{"compound": "amorphous indium-zinc oxide (5:1 In:Zn)", "system": "O atom (bonded to 4 In; 2.81 Å from the defect) at interstitial H (charge -1; as H on metal; nearest metals In at 1.8 Å, In at 2.3 Å, In at 2.5 Å, In at 3.1 Å and In at 3.1 Å)", "method": "LAK on r2SCAN geometries", "remark": "such values missed their lab check; a learned potential made the glass; usually not the lowest form at this charge; includes a lasting rearrangement of the glass; the sign means little, as η is near 1", "NQCC C_Q for ¹⁷O [MHz]": 2.24}
{"compound": "trivanadium silicide (V₃Si)", "space_group": "Pm-3n, #223", "system": "random distribution of vanadium vacancies, 6.2 per 100 lattice sites, i.e. 8% of the V sublattice, ferromagnetic initialization", "method": "DFT-PBEsol", "minimum Si–Si nearest-neighbor distance [Å]": 3.82, "minimum Si–V nearest-neighbor distance [Å]": 2.46, "minimum V–V nearest-neighbor distance [Å]": 2.23}
{"compound": "elementary step Si₃H₈* → SiH₃SiH₂* + SiH₃* on the Si-terminated tetragonal WSi₂(112) slab bearing 14.5 F per nm²", "system": "1.24 nm² of surface per periodic cell", "method": "RPBE//rev-vdW-DF2", "remark": "the layer has a lower arrangement that the search missed; the surface itself rearranges; counts from the reactant's rearranged layer; may include a further rebuilding of the surface; a lower path may have been missed; only an estimate, as no saddle converged", "transition-state level on the energy profile, with the gas-phase reactant as zero [eV]": 3.97}
{"compound": "fluorinated monoclinic HfO2(-111), with 18.3 F per nm²", "system": "surface Hf atom (bonded to 4 F and 4 O; 2.3 Å below the adsorbate-free surface's top heavy atom) beside intact adsorbed AlMe2Cl, coverage 0.76 per nm²", "method": "PBEsol ΔSCF on r2SCAN+rVV10 geometries", "remark": "its lab check passed, but had no case like this; the surface is metastable, as it has a lower form; a bond of the surface opens; less sure, as electrons probably drifted into a level that the hole pulls down; less sure for a transition metal in a compound", "Hf 4f7/2 binding energy shift relative to the substrate peak [eV]": 1.14}
{"compound": "aluminium nitride (AlN)", "system": "nearest-neighbor Y_Al–Mg_Al pair, charge 0, spin 1/2, about Cs symmetry, nucleus: Al with 4 N at 1.85 to 1.88 Å, 1.87 Å from the atom with the most spin, mean of 2 alike", "method": "r2SCAN on HSE06 geometries", "²⁷Al quadrupolar coupling constant [MHz]": -4.75, "Voronoi atomic spin population ρ [electrons]": -0.005}
{"compound": "hydroxyl-terminated hexagonal La₂O₃(0001) with a surface OH density of 10.0 nm⁻²", "system": "band of the bend of OH bonded to Hf and two La (the highest in wavenumber of 4 such; one mode per cell) at the reacting site after the step O-HfCl3* + H2O → O-HfCl2(OH)* + HCl (earlier: HfCl4 binds at O-H and loses Cl as HCl), cell covering 1.2 square nanometres", "method": "DFT-PBEsol", "remark": "not checked against measurements; one of several forms of this termination; the product may have lower forms", "IR intensity per cell with the field normal to the surface [km/mol]": 35}
{"compound": "thermal ALD of Co on Co(0001) from CoH(PF3)4, then chd", "system": "doses: 10 Pa for 2 s then 100 Pa for 10 s, with 5 s purges, chd: 1,3-cyclohexadiene", "method": "a mean-field microkinetic model on RPBE//rev-vdW-DF2 (worse than guessing on published processes)", "remark": "this model missed its lab check; no growth of Co, with solid C favoured; that may be false, as this functional puts deposition too far uphill", "net per-cycle Co growth at 300 °C [atoms/nm²]": 0.00, "net per-cycle Co growth at 400 °C [atoms/nm²]": 0.00}
{"compound": "CuI(110)", "system": "reaction Cu* + PMe3(g) → Cu(PMe3)* at a top Cu atom (originally bonded to 3 I), 1.52 nm² cell", "method": "rev-vdW-DF2//r2SCAN+rVV10", "remark": "not checked against measurements; includes a rearrangement of the surface", "reaction energy ΔE for taking up the ligand [eV]": -1.24}
{"compound": "antipolar o-ZrO₂ (Pbca) with 6.25% In cation substitution compensated by 1.56% vacancies on the O sublattice", "system": "epitaxially strained to the (001) plane of the polar phase at +2% biaxial strain, in its own lowest-energy orientation, single Zr₃₀In₂O₆₃ SQS", "method": "DFT-r2SCAN", "remark": "not checked against measurements", "energy relative to the polar o-phase (Pca2_1) film [meV per formula unit]": -13.2}
{"compound": "4H-carborundum", "system": "point defect Clᵢ, 4H polytype, +1 charge state, defect concentration 1×10²⁰ cm⁻³, free-carrier scattering neglected", "method": "HSE06 (partly with r2SCAN force constants) + T-matrix and Boltzmann transport", "remark": "the same calculation in r2SCAN missed its lab check on dopants that give free carriers; the defect's scattering is probably a little low", "κL (⊥ c, 300 K) [W/(m·K)]": 231, "lattice contribution to the thermal conductivity in the c direction at 300 K [W/(m·K)]": 201}
{"compound": "α-cristobalite SiO₂(101) slab bearing 4.9 single silanols (≡Si-OH) per square nanometer of surface", "system": "band of the O-H stretch of weakly hydrogen-bonded OH bonded to Si (2 modes per cell) at the reacting site after the step O-SiMe3* + ZrCl4 → O-ZrCl3* + SiMe3Cl (earlier: SiMe3(NMe2) binds at O-H and loses NMe2 as HNMe2), cell covering 1.6 square nanometres", "method": "rev-vdW-DF2", "remark": "the product may have lower forms", "average length of the bonds undergoing the stretching vibration [Å]": 0.974}
{"compound": "second transition state in the aqueous cleavage of the Si-H bond of SiH-H on an edge of a ten-atom cage cut from silicon and capped with H, as on a (100) face (a cluster model of silicon) by HF2⁻ with NH4⁺", "system": "3 further explicit waters, etchant at 1 mol/L, its parts already together, associative path; at this point: Si-H breaks and H transfer", "method": "ωB97M-V/SMD//B3LYP-D4", "WBI(Si–H_leaving)": 0.34, "charge of the central Si in Knizia's intrinsic atomic orbital scheme [e]": 0.61, "IAO partial charge of the leaving hydrogen atom [e]": -0.28}
{"compound": "transition state of the gas-phase protolysis Rh(MeCp)(chd) + CH3OH → Rh(CH3O)(chd) + MeCpH", "system": "singlet path; MeCpH: 1-methylcyclopentadiene, chd: 1,3-cyclohexadiene", "method": "ωB97X-D3(BJ)", "magnitude of ν_imag [cm⁻¹]": 1185, "Hirshfeld fragment charge (first reactant) [e]": 0.10}
{"compound": "the reaction Al(CH3)Cl2* → Al(CH3)Cl* + Cl* on Al/Cu-terminated θ-CuAl2(101)", "method": "rev-vdW-DF2", "remark": "this method puts whole depositions too far uphill", "reaction energy at infinite separation of the adsorbed species [eV]": 0.05}
{"compound": "theta-aluminum(III) oxide", "system": "diffusion of the S_O-V_O complex, path: the lowest for long-range travel along one line, charge 0", "method": "DFT-HSE06", "remark": "not checked against measurements", "diffusion barrier [eV]": 4.17, "activation volume for migration (positive when the barrier increases with pressure) [Å^3]": 5.8, "slope of migration energy vs. tensile biaxial strain in the (001) plane [meV/%]": -193, "strain sensitivity of the diffusion (migration) barrier, ∂Em/∂ε, uniaxial stress along [100], tension positive [meV/%]": -30}
{"compound": "single Mg adatom on bare CoSi2(111), ending in a Si-Co-Si trilayer", "system": "no chemical reaction with the support", "method": "r2SCAN+rVV10", "remark": "this method missed its lab check", "Eb = E_slab + E_atom − E_slab+atom [eV]": 3.21}
{"compound": "β-Si3N4(0001) with 6.0 NH2 and 6.0 NH per nm²", "system": "reaction N-H* + Si2H6 → N-SiH2(SiH3)* + H2 (first ligand exchange), 1.50 nm² cell", "method": "transition-state theory on HSE06-D3(BJ)//r2SCAN+rVV10", "remark": "r2SCAN+rVV10 missed its lab check on barriers", "base-10 log of the elementary-step rate constant, in s⁻¹, from the adsorbed initial state at 300 °C": 0.8, "base-10 log of the elementary-step rate constant, in s⁻¹, from the adsorbed initial state at 400 °C": 2.4}
{"compound": "gallium mononitride (GaN)", "system": "nearest-neighbor Sc_Ga–Li_Ga pair, charge -1, spin 1/2, about C1 symmetry, nucleus: N with 4 Ga at 1.95 to 1.96 Å, 2.99 Å from the atom with the most spin", "method": "DFT-HSE06", "isotropic hyperfine parameter A_iso of ¹⁴N [MHz]": 4.13, "dipolar hyperfine coupling T of ¹⁴N (A∥ = A_iso + 2T) [MHz]": 2.53, "¹⁴N quadrupole coupling constant e²qQ/h [MHz]": 0.15, "η_EFG": 0.54, "Voronoi atomic spin population ρ [electrons]": 0.044, "s-projected spin magnetization within the atom's PAW sphere [electrons]": 0.002}
{"compound": "C_Si + F near the 4H-SiC/SiO₂ interface (polar faces)", "system": "4H-SiC(0001) Si-face/SiO₂, interface no. 1, 3.2 Å on the semiconductor side", "method": "HISS", "remark": "one site in one model; includes a wider rearrangement of the stack; its depth differs with its charge; the same calculation in HSE06 missed its lab check", "E(+3/+1) − EV in terms of the 4H-SiC valence band edge [eV]": 0.73}
{"compound": "missing Si atom close to the HfO₂/Si(001) heterointerface", "system": "4.6 Å into the Si from interface 2, the lower (001) face of Si against HfO2, at a site bonded to 4 Si", "method": "DFT-HSE06", "remark": "one site in one model", "net spin moment of the cell at charge 0 [μB]": 0.00, "shortest Si-Si distance across the vacancy in charge state 0 [Å]": 2.76}
{"compound": "fifth transition state in the aqueous cleavage of the Si-N bond of Si(NH2)2-NH in the ring Si(NH2)2NH(SiH2NH) (a cluster model of silicon nitride) by water (helped by H3PO4)", "system": "3 further explicit waters, etchant at 1 mol/L, associative path; at this point: H transfer", "method": "B3LYP-D4/C-PCM", "Si–N_LG distance (LG: leaving group) [Å]": 2.052, "magnitude of the imaginary frequency ν‡ [cm⁻¹]": 907}
{"compound": "amorphous InGaZnO_x (In/Ga/Zn molar ratio 1/1/4)", "system": "Zn atom (bonded to 5 O; 3.78 Å from the defect) at an O vacancy holding one H (charge -1; as H on metal; the missing O was bonded to 1 Ga and 2 Zn; nearest metals Ga at 1.6 Å, Zn at 1.7 Å, Zn at 2.3 Å, Zn at 3.1 Å and Zn at 3.2 Å)", "method": "DFT-r2SCAN", "remark": "not checked against measurements; a learned potential made the glass; metals trap two of the electrons, and in HSE06 such forms are almost never as stable as charge +1; without the cell's charged background, about 0.2 eV higher per unit of positive charge; with the core hole its sign may differ", "Zn 1s binding energy shift without final-state effects, relative to the Zn average in the defect-free film [eV]": 0.07, "initial-state contribution to the Zn 1s binding energy shift, referenced to the same atom with no defect present [eV]": 0.12}
{"compound": "aluminium antimonide (AlSb)", "space_group": "F-43m, #216", "system": "under uniaxial tension along [100], all other stress components relaxed", "method": "DFT-r2SCAN", "d(Al–Sb) of the most stretched bond at tensile strain ε = 0% [Å]": 2.674, "d(Al–Sb) of the most stretched bond at tensile strain ε = 1% [Å]": 2.678, "d(Al–Sb) of the most stretched bond at tensile strain ε = 2.5% [Å]": 2.683, "d(Al–Sb) of the most stretched bond at tensile strain ε = 5% [Å]": 2.694, "d(Al–Sb) of the most stretched bond at tensile strain ε = 7.5% [Å]": 2.706, "d(Al–Sb) of the most stretched bond at tensile strain ε = 10% [Å]": 2.720}
{"compound": "diffusion of subsurface F toward the Si-terminated ZrSi₂(021) surface", "system": "axes c < a < b, the most weakly bound atom of an adsorbed layer of 4.9 F atoms/nm² (3 per cell), with the others left on the surface, from its most stable site up to 2.58 Å deep to that on the surface", "method": "r2SCAN+rVV10 on rescaled rev-vdW-DF2 geometries", "remark": "not checked against measurements; metastable, as a structure with another adatom moved lies lower; the saddle leads to a state with another adatom moved; not the effective barrier, as the route passes a lower minimum that would trap the atom", "saddle-point energy relative to the initial site, ZPE not included [eV]": 0.88}
{"compound": "diffusion of the interstitial Al along the (11-21) twin boundary in WC-type TaN", "method": "DFT-r2SCAN", "remark": "not checked against measurements; some host atoms leave their sites in the lowest form", "E_segr vs the same defect in bulk TaN (<0 = bound) [eV]": -5.71}
{"compound": "iridium(IV) oxide (IrO₂)", "space_group": "P4₂/mnm, #136", "system": "vacancy-assisted Hf migration, substituting for Ir, as a complex with a vacant Ir site", "method": "DFT-r2SCAN", "remark": "a structure wasn't relaxed in its final electronic state", "q_Bader(Hf) at the transition state [e]": 2.74, "Hf magnetic moment at the saddle point [μB]": 0, "transition-state relaxation volume [Å^3]": 8.5, "minimum Hf-O distance at the transition state [Å]": 2.02}
{"compound": "bare Ir(111) surface", "system": "band of the wag of CH2 bonded to C and Ir (one mode per cell) at the reacting site after the step Pt(MeCp)Me3 → C9H15Pt* + H* (Pt(MeCp)Me3 dissociates at a C-H bond of the ring's methyl), cell covering 1.0 square nanometres", "method": "rev-vdW-DF2", "remark": "not checked against measurements; the product may have lower forms", "IR intensity per cell with the field normal to the surface [km/mol]": 1.2}
{"compound": "elemental ruthenium (Ru)", "space_group": "P6₃/mmc, #194", "system": "cleavage fracture on a (0001) plane decorated with Ge_Ru substitutional defects, 1 Ge per 4 primitive in-plane unit cells (planar density 3.95 × 10¹⁴ cm⁻²), electrically neutral cell, fracture plane between layers initially 2.13 Å apart", "method": "DFT-r2SCAN", "remark": "not checked against measurements; r2SCAN probably overstates the clean faces' magnetism", "rigid ΔW_sep per Ge atom (doped minus pure crystal) [eV]": -1.69, "maximum traction under rigid separation [GPa]": 33.5, "relative change in peak traction with respect to the pure crystal [%]": -15.5}
{"compound": "amorphous In-Zn oxide (In:Zn = 2:1)", "system": "O atom (bonded to 2 In and 2 Zn; 2.84 Å from the defect) at interstitial H (charge -1; as H on metal; nearest metals In at 1.9 Å, In at 2.0 Å, In at 2.2 Å, In at 3.0 Å and Zn at 3.3 Å)", "method": "DFT-r2SCAN", "remark": "such values missed their lab check; a learned potential made the glass; usually not the lowest form at this charge; includes a lasting rearrangement of the glass", "NQCC C_Q for ¹⁷O [MHz]": 1.89, "quadrupolar asymmetry": 0.74}
{"compound": "16-formula-unit anatase TiO₂ cell containing 1 B_Ti and 1 F_O", "system": "most stable of the configurations tested, unstressed, P1 space group, axes in the ideal anatase setting with a ≤ b", "method": "DFT-PBEsol", "remark": "the same calculation in r2SCAN+rVV10 missed its lab check; the cell is polar, so this may be a frozen ferroelectric's response", "a-axis soft-mode frequency [cm⁻¹]": 251, "soft-mode wavenumber along b [cm⁻¹]": 240, "soft-mode frequency along the c axis [cm⁻¹]": 304, "soft-mode share of the a-axis lattice permittivity": 0.18, "ratio of the soft-mode dielectric strength to the ionic permittivity along b": 0.16, "proportion of the ionic dielectric response along c arising from the soft phonon": 0.11}
{"compound": "interstitial H atom near the interface of a SiO₂ layer on Si(111)", "system": "distance to interface 2 = 0.8 Å, in a-SiO₂, CN(O) = 1 at q = +1, CN(Si) = 1 at q = -1", "method": "HISS", "remark": "one site in one model; shallow levels aren't counted; its rebonding leaves an atom further out short of a bond", "energetically favored charge state with EF at the VBM of silicon [e]": 1, "q(EF = EC), Si [e]": -1}
{"compound": "pristine Pd(111)", "system": "surface Pd atom (bonded to H and 9 Pd, and to Si of the adsorbate; 0.1 Å above the adsorbate-free surface's top heavy atom) beside reacted SiH2Cl2 (split into Cl2Si (on Pd) and 2 × H (on Pd)), θ = 0.95 nm⁻²", "method": "PBEsol ΔSCF on r2SCAN+rVV10 geometries", "remark": "its lab check passed, but had no case like this; other products may be lower", "binding energy of the Pd 3d5/2 photoemission line (zero at the Fermi level, calibrated using one measured line) [eV]": 335.95, "Pd 3d5/2 binding energy shift relative to the substrate peak [eV]": 0.86}